First-principles data

Calculations on As2S2Se (space group R-3m, No. 166) with rev-vdW-DF2 yield an elastic tensor component C33 of 44.58 GPa, an elastic tensor component C44 of 26.47 GPa and a Voigt-Reuss-Hill Poisson ratio ν_VRH of 0.227.
With r2SCAN meta-GGA, we obtain for RbCd2BO3Br2 (space group R32, No. 155) a lowest ω_opt(Γ) (< 0 if imaginary) of 21.60 cm⁻¹, an average high-frequency dielectric constant of 2.535 and a mean long-wavelength refractive index of 1.592.